Simulation summary

When the reaction SiH3Cl(g) → SiH2Cl* + H* (dissociative adsorption; SiH2Cl goes to the Ge atom and H to the Si atom) at neighbouring atoms of two dimers in one row (bare Si and bare Ge) on clean Si(001)-2x1 (2.36 nm² cell) is calculated with transition-state theory on rev-vdW-DF2//r2SCAN+rVV10 (remark: r2SCAN+rVV10 missed its lab check on barriers; a state with two lone dangling bonds may have a lower, spin-polarized form), the log10[k(800 °C)/s⁻¹], starting from the adsorbed state is 9.5 and the log10[k(1000 °C)/s⁻¹], starting from the adsorbed state is 9.8.

When the reaction O-MoCl4* + H2S → O-MoCl3(SH)* + HCl (co-reactant's ligand exchange; following O-H* + MoCl5 → O-MoCl4* + HCl; the grafted Mo is bonded to one O of the surface) on α-cristobalite SiO2(101) with 4.9 single silanols per nm² (1.63 nm² cell) is calculated with transition-state theory on r2SCAN+rVV10 (remark: this method missed its lab check on barriers; the products lie above the transition state), the log10[k(300 °C)/s⁻¹], starting from the adsorbed state is 6.6 and the log10[k(400 °C)/s⁻¹], starting from the adsorbed state is 7.5.

When the reaction Cl* + H* → HCl(g) (recombinative desorption) at two neighbouring top atoms (Si-Cl and Si-H) on otherwise hydrogen-covered silicon (111) surface (1.15 nm² cell) is calculated with transition-state theory on rev-vdW-DF2//r2SCAN+rVV10 (remark: r2SCAN+rVV10 missed its lab check on barriers; the saddle may be that of another motion), the lg(k/s⁻¹) at 400 °C is -7.2, the lg(k/s⁻¹) at 600 °C is -2.2, the lg(k/s⁻¹) at 800 °C is 0.9 and the lg(k/s⁻¹) at 1000 °C is 3.1.

We ran transition-state theory on rev-vdW-DF2//r2SCAN+rVV10 on the reaction N-H* + AlMe3 → N-AlMe2* + CH4 (first ligand exchange) on β-Si₃N₄(0001) with mixed NH₂ (6.0 per nm²) and NH (6.0 per nm²) termination (1.50 nm² cell) (remark: r2SCAN+rVV10 missed its lab check on barriers) and found that its log10[k(400 °C)/s⁻¹], starting from the adsorbed state is 5.1.

We ran transition-state theory on rev-vdW-DF2//r2SCAN+rVV10 on the reaction Ge-H* + TiCl4 → Ge-TiCl3* + HCl (ligand exchange on a hydrogen-ended surface) on germanium (100)-(2×1) surface, dimer dangling bonds each saturated by one H (1.28 nm² cell) (remark: not checked against measurements) and found that its log10[k(300 °C)/s⁻¹], starting from the adsorbed state is 2.2 and its log10[k(400 °C)/s⁻¹], starting from the adsorbed state is 3.8.

When the reaction C2H5* → H* + C2H4(g) (β-hydride elimination; the group's β H atom goes to the C atom that bore the alkyl) at two neighbouring top atoms (C-C2H5 and C-H) on otherwise H-passivated 4H-SiC(0001̄) (0.98 nm² cell) is calculated with transition-state theory on rev-vdW-DF2//r2SCAN+rVV10 (remark: not checked against measurements; a lower path may exist), the lg(k/s⁻¹) at 1100 °C is 1.2, the lg(k/s⁻¹) at 1350 °C is 3.3 and the lg(k/s⁻¹) at 1600 °C is 4.9.

We ran transition-state theory on RPBE//r2SCAN+rVV10 on the reaction NH3(g) → NH2* + H* (dissociative adsorption; NH2 goes to the Ga atom and H to the N atom) at two bonded surface atoms (bare Ga and bare N) on clean GaN(101̄0) surface under −3.0% in-plane strain (1.24 nm² cell) (remark: r2SCAN+rVV10 missed its lab check on barriers) and found that its log10[k(700 °C)/s⁻¹], starting from the adsorbed state is 9.3, its log10[k(900 °C)/s⁻¹], starting from the adsorbed state is 10.0 and its log10[k(1100 °C)/s⁻¹], starting from the adsorbed state is 10.5.

We ran transition-state theory on HSE06-D3(BJ)//r2SCAN+rVV10 on the reaction HfCl4 → HfCl3* + Cl* (dissociative adsorption) on bare amorphous Al2O3 (1.11 nm² cell) (remark: r2SCAN+rVV10 missed its lab check on barriers; one patch of a glass that a learned potential made) and found that its base-10 log of the elementary-step rate constant, in s⁻¹, from the adsorbed initial state at 100 °C is 10.7, its base-10 log of the elementary-step rate constant, in s⁻¹, from the adsorbed initial state at 200 °C is 11.0, its base-10 log of the elementary-step rate constant, in s⁻¹, from the adsorbed initial state at 300 °C is 11.2 and its base-10 log of the elementary-step rate constant, in s⁻¹, from the adsorbed initial state at 400 °C is 11.3.

We ran transition-state theory on ωB97M-V//r2SCAN+rVV10 on the ligand transfer F* + SiCl2(CH3)2 → Cl* + SiFCl(CH3)2, which hands Cl to a top In atom (originally bonded to 6 F) on InF3(01-12) (1.17 nm² cell) (remark: r2SCAN+rVV10 missed its lab check on barriers) and found that its log10 of the kinetic constant in s⁻¹ for the adsorbed molecule passing over the barrier at 150 °C is 9.5, its log10 of the kinetic constant in s⁻¹ for the adsorbed molecule passing over the barrier at 250 °C is 10.1 and its log10 of the kinetic constant in s⁻¹ for the adsorbed molecule passing over the barrier at 350 °C is 10.4.

When the ligand transfer O* + NbCl5 → O-NbCl4* + Cl*, which hands Cl to a top Hf atom (originally bonded to 6 O) on bare monoclinic HfO2(-111) (1.31 nm² cell) is calculated with transition-state theory on RPBE//r2SCAN+rVV10 (remark: not checked against measurements; a higher saddle may lie on the way), the log10 of the kinetic constant in s⁻¹ for the adsorbed molecule passing over the barrier at 150 °C is 8.5, the log10 of the kinetic constant in s⁻¹ for the adsorbed molecule passing over the barrier at 250 °C is 9.2 and the log10 of the kinetic constant in s⁻¹ for the adsorbed molecule passing over the barrier at 350 °C is 9.7.

When the reaction OMe* → O* + CH3* (ligand's decomposition on a metal; following MeOH → OMe* + H) on bare Ru(0001) surface (1.01 nm² cell) is calculated with transition-state theory on RPBE//r2SCAN+rVV10, the lg(k/s⁻¹) at 100 °C is -4.1, the lg(k/s⁻¹) at 200 °C is -0.5, the lg(k/s⁻¹) at 300 °C is 1.9 and the lg(k/s⁻¹) at 400 °C is 3.6.

When the etch step *MoCl4 + *Cl → MoCl5(g) (the Mo is an adatom, and takes Cl from the terrace) on Mo(110) + 5.4 Cl nm⁻² (terrace) (1.12 nm² cell) is calculated with transition-state theory on r2SCAN+rVV10 (remark: not checked against measurements; the products lie above the transition state), the log10[k(25 °C)/s⁻¹] for crossing the barrier is -1.4, the log10[k(250 °C)/s⁻¹] for crossing the barrier is 4.7 and the log10[k(600 °C)/s⁻¹] for crossing the barrier is 8.0.

When the reaction PH3(g) → PH2* + H* (dissociative adsorption; PH2 goes to the Si atom and H to the Ga atom) at the two atoms of one dimer (bare Si and bare Ga) on clean Si(001)-2x1 (2.36 nm² cell) is calculated with transition-state theory on rev-vdW-DF2//r2SCAN+rVV10 (remark: r2SCAN+rVV10 missed its lab check on barriers; the adsorbed state is at another site), the log10[k(400 °C)/s⁻¹], starting from the adsorbed state is 5.3, the log10[k(600 °C)/s⁻¹], starting from the adsorbed state is 7.0, the log10[k(800 °C)/s⁻¹], starting from the adsorbed state is 8.1 and the log10[k(1000 °C)/s⁻¹], starting from the adsorbed state is 8.8.

We ran transition-state theory on RPBE//r2SCAN+rVV10 on the ligand transfer F* + HCOOH → HCOO* + HF, which hands HCOO to the added Al atom (originally bonded to 5 F) on AlF₃/α-AlF₃(011̄2) with one AlF₃ unit added (1.92 nm² cell) (remark: r2SCAN+rVV10 missed its lab check on barriers; a higher saddle may lie on the way; a lower path may exist; the barrier may be largely the molecule's release from another site; the products lie above the transition state) and found that its log10 of the kinetic constant in s⁻¹ for the adsorbed molecule passing over the barrier at 150 °C is -5.2, its log10 of the kinetic constant in s⁻¹ for the adsorbed molecule passing over the barrier at 250 °C is -1.6 and its log10 of the kinetic constant in s⁻¹ for the adsorbed molecule passing over the barrier at 350 °C is 0.9.

When the etch step *Rh + *Br → RhBr(g) (the Rh is an adatom, and takes Br from the terrace) on Rh(111) + 1.0 Br nm⁻² (terrace) (0.99 nm² cell) is calculated with transition-state theory on r2SCAN+rVV10 (remark: not checked against measurements; r2SCAN+rVV10's magnetism here may be an artefact; the products lie above the transition state), the log10 of the rate constant of crossing the barrier in s⁻¹ from the start of the path, 25 °C is 9.4, the log10 of the rate constant of crossing the barrier in s⁻¹ from the start of the path, 250 °C is 10.8 and the log10 of the rate constant of crossing the barrier in s⁻¹ from the start of the path, 600 °C is 11.5.

We ran transition-state theory on rev-vdW-DF2//r2SCAN+rVV10 on the reaction O-H* + Ti(OiPr)4 → O-Ti(OiPr)3* + iPrOH (first ligand exchange) on monoclinic ZrO₂(001) ALD starting surface with 7.5 bridging hydroxyls (OH) per nm² (1.07 nm² cell) (remark: r2SCAN+rVV10 missed its lab check on barriers; crowded by its periodic images; the products lie above the transition state) and found that its log10[k(100 °C)/s⁻¹], starting from the adsorbed state is 11.5, its log10[k(200 °C)/s⁻¹], starting from the adsorbed state is 11.7, its log10[k(300 °C)/s⁻¹], starting from the adsorbed state is 11.8 and its log10[k(400 °C)/s⁻¹], starting from the adsorbed state is 11.9.

We ran transition-state theory on HSE06-D3(BJ)//r2SCAN+rVV10 on the reaction O-H* + O-SiH2Cl* → (O)2SiH2* + HCl (later ligand exchange; following O-H* + SiH2Cl2 → O-SiH2Cl* + HCl; the grafted Si is bonded to one O of the surface) on a-InGaZnO₄ surface, OH coverage 6.9 nm⁻² (1.16 nm² cell) (remark: r2SCAN+rVV10 missed its lab check on barriers; may be largely strain; one patch of a glass that a learned potential made) and found that its lg(k/s⁻¹) at 100 °C is 2.3, its lg(k/s⁻¹) at 200 °C is 4.2, its lg(k/s⁻¹) at 300 °C is 5.3 and its lg(k/s⁻¹) at 400 °C is 6.2.

We ran transition-state theory on rev-vdW-DF2//r2SCAN+rVV10 on the etch step *NbCl2 + *Cl → NbCl3(g) (the Nb is an adatom, and takes Cl from the terrace) on Nb(110) with 4.9 Cl per nm² on its terrace (1.23 nm² cell) (remark: not checked against measurements; the products lie above the transition state; the saddle may be that of another motion) and found that its log10[k(25 °C)/s⁻¹] for crossing the barrier is 4.6, its log10[k(250 °C)/s⁻¹] for crossing the barrier is 8.2 and its log10[k(600 °C)/s⁻¹] for crossing the barrier is 10.0.

We ran transition-state theory on HSE06-D3(BJ)//r2SCAN+rVV10 on the ligand transfer O* + SiF4 → O-SiF3* + F*, which hands F to a top Ga atom (originally bonded to 3 O) on Ga₂O₃(010) (β phase, bare surface) (1.37 nm² cell) (remark: not checked against measurements; a higher saddle may lie on the way; the saddle covers only a later part of the step; the surface is metastable, as it has a lower form) and found that its log10 of the kinetic constant in s⁻¹ for the adsorbed molecule passing over the barrier at 150 °C is 10.9, its log10 of the kinetic constant in s⁻¹ for the adsorbed molecule passing over the barrier at 250 °C is 11.3 and its log10 of the kinetic constant in s⁻¹ for the adsorbed molecule passing over the barrier at 350 °C is 11.5.

When the etch step *Al + *NH2 + HF(g) + HF(g) → *Al-F + HF(g) + NH3(g) (HF turning NH2 into NH3, with a second HF as the proton's relay) on NH₂- and H-covered (101̄0) face of AlN (one NH₂ on each topmost aluminum, one H on each topmost nitrogen) (0.93 nm² cell) is calculated with transition-state theory on r2SCAN+rVV10 (remark: not checked against measurements; a higher saddle may lie on the way; the saddle covers only a later part of the step), the log10(k/s⁻¹) for barrier crossing from the start of the reaction path at 25 °C is 3.3, the log10(k/s⁻¹) for barrier crossing from the start of the reaction path at 250 °C is 7.2 and the log10(k/s⁻¹) for barrier crossing from the start of the reaction path at 600 °C is 9.3.

We ran transition-state theory on ωB97M-V//r2SCAN+rVV10 on the reaction H* + H* → H2(g) (recombinative desorption) at neighbouring atoms of two dimers in one row (Si-H and Si-H) on H-covered Si(001)-2×1, with one As atom in the nearest like top site that isn't bonded to the site (no H on As, 2.36 nm² cell) (remark: r2SCAN+rVV10 missed its lab check on barriers) and found that its lg(k/s⁻¹) at 400 °C is -7.0, its lg(k/s⁻¹) at 600 °C is -2.2, its lg(k/s⁻¹) at 800 °C is 0.9 and its lg(k/s⁻¹) at 1000 °C is 3.0.